Computed values

crystal	case	theory	remark	shortest Si-Al distance from the solute [Å]	shortest Si-Ta distance from the solute [Å]	shortest Si-Ir distance from the solute [Å]	Hirshfeld magnetic moment of the Si solute [μB]	Voronoi volume of the Si solute [Å³]
Si substituting for Ir at the coincidence interface of IrAl(110) with Ta-terminated WC-type TaN(0001)	most stable site, one solute atom per 1.14 nm², matched at 9:16 surface cells, rotated by 5.9°, TaN strained by -0.4% and -4.2%	r²SCAN	an idealized interface, with no sites tried inside the TaN	2.45	2.56	2.66	0.00	14.5